Simulation summary

gaseous Nb(O)Et3⁺, doublet, rearranged, cation of: triethyloxoniobium; ωB97X-D3(BJ); Nb-O distance 1.666 Å; shortest Nb-C distance 2.134 Å